{"compound": "B solute at the Cu Σ5(310)[001] STGB (fcc)", "system": "solute concentration per unit boundary area: 1.24 nm⁻²", "method": "RPBE", "remark": "the same calculation in r2SCAN missed its lab check", "segregation energy from its most stable site in bulk Cu (negative if bound) (most stable site) [eV]": -1.30}